Computed values

Task: estimate the r²SCAN result for Y6Ni2Pt in Immm.
Answer: modulus of elasticity in shear 26 GPa and tensile modulus 68 GPa

Task: estimate the r²SCAN result for Sc6As5Te in C2/m.
Answer: modulus of elasticity in shear 60 GPa and tensile modulus 146 GPa